Computed values

ordered Hf2In0.5Al0.5N [P-6m2, no. 187] | r2SCAN | theoretical energy gap: 0.00 eV
Tl3CeSm2S6 [C2/m] | HSE06 (remark: 4f levels left out) | theoretical energy gap: 2.31 eV